- 4H-SiC [P6<sub>3</sub>mc, #186], Ga<sub>Si</sub>–V<sub>Si</sub> complex, Si(h) and Si(k) sites, total magnetization 3 μ_B (q = -2) and 2 μ_B (q = -3): DD-r2SCAN (remark: the spin is unsure; the pair isn't bound at some charges; such values missed their lab check) emission width at 0 K (hole capture at charge -3) 0.39 eV